DFT results

Compound & Space group & System & Method & Result \\
\hline
GeSi2C2Sn & I-4m2 & - & DFT (r2SCAN) & softest optical mode frequency at q = 0 (negative if unstable) 128.3 cm-1 \\
ScZr$_2$Si (scandium zirconium silicide) & I$\bar{4}$m2 & - & DFT-PBEsol & mean atomic volume 19.3 A^3/atom \\
AuGeP & R3m & - & DFT-PBEsol & heat of formation 0.20 eV per atom \\
ScBr$_2$I & C2/m & pressurized to 2 GPa & HSE06+D3(BJ) & mean atomic volume 28.8 A^3/atom \\
intermetallic NiAl$_2$ & Cmcm & - & DFT (r2SCAN) & D(E) averaged from about 0.2 eV below to about 0.2 eV above E$_F$ 0.384 states/eV per atom; direction-averaged ω$_p$ 5.762 eV; direction-averaged resistivity scaling figure of merit (ρ$_{0λ}$) 11.01 10⁻¹⁶ Ω m² \\
NbTa2Ru3 & Cmmm & - & DFT-PBEsol & D(E) averaged from about 0.4 eV below to about 0.4 eV above E$_F$ 0.957 states/eV per atom; polycrystalline shear modulus in the Voigt-Reuss-Hill approximation 70.46 GPa; Young's modulus E in the Hill approximation 193.2 GPa; frequency of the highest optical mode at Γ in the computed cell 217.8 cm-1; Poisson's ratio (Hill) 0.371; speed of sound (longitudinal, polycrystalline) 5.059 km/s \\
intermetallic NbCoMo$_4$ & Cmm2 & +0.8% biaxial strain parallel to (001) & PET-MAD-S 1.6 (machine-learned potential) & elastic strain energy 1.887 meV per atom; average in-plane stress (tensile positive) 2.469 GPa \\
intermetallic W$_2$CuPt & Pmmm & - & DFT (r2SCAN) & D(E) averaged from about 0.2 eV below to about 0.2 eV above E$_F$ 0.499 states/eV per atom; mean carrier speed at the Fermi energy 5.215 10⁵ m/s; direction-averaged ω$_p$ 5.783 eV; direction-averaged resistivity scaling figure of merit (ρ$_{0λ}$) 10.14 10⁻¹⁶ Ω m² \\